Calculated properties

Task: estimate the DFT (PBEsol) result for Au2 S3 Si1 in Cmc2₁.
Answer: mean electron effective mass 0.40 electron masses

Task: estimate the PET-OMat-S (machine-learned potential) result for Ti4 W1 in I4/m (remark: without LO-TO splitting).
Answer: highest zone-center phonon frequency 249 cm⁻¹